{"formula": "TaTiO4", "sg": "P-42_1m", "xc": "GGA-PBEsol", "mean atomic volume [Å3/atom]": 11}